Simulation summary

- monoclinic gallia, Ti_Ga-F_O, charge +1, spin 1/2, on the O site with 3 Ga at a mean 1.91 Å and the Ga site with 6 O at a mean 2.00 Å, about C1 symmetry, nucleus: Ga with 4 O at 1.83 to 1.88 Å, 3.45 Å from the atom with the most spin: HSE (remark: rough, as it's sensitive to the k-mesh; the isotropic part lacks core polarization) principal ⁶⁹Ga hyperfine value (smallest in size) 17.8 MHz, principal ⁶⁹Ga hyperfine value (middle in size) 18.2 MHz, principal ⁶⁹Ga hyperfine value (largest in size) 20.4 MHz
- substitutional Ti on the Ni site in amorphous Ni₅₀Ta₅₀, avg. over sites: RPBE on r²SCAN geometries (remark: the same calculation in r2SCAN missed its lab check; a learned potential made the glass; some hops end in hardly any well; only 1 site gave a value; sites were chosen for an easy hop of the host's atom) activation energy of the vacancy hop relative to Ni's own (barrier difference less binding) 0.66 eV
- Zn/Zr co-substituted wurtzite AlN with cation-site fractions of 16.7% Zn and 16.7% Zr, (0001)-oriented film at +2% epitaxial strain, biaxial, one Al₃₂Zn₈Zr₈N₄₈ special quasirandom structure, uniform switching through the hexagonal layered (h-BN-type) phase: DFT-LDA (remark: not checked against measurements) switching barrier 170.0 meV per formula unit, energy of the reversed state relative to the start, with the dopants left in place -7.4 meV per formula unit, spontaneous polarization (half the charge switched along c) 106.5 μC/cm²
- MgO (magnesia), Hᵢ-Sc_Mg, charge 0, atom: Mg with 1 H at 1.82 Å and 6 O at 2.08 to 2.28 Å, 1.8 Å from the defect: r²SCAN Bader charge of Mg (ground state) 1.67 e, change in the Bader charge of Mg (from the perfect crystal) 0.00 e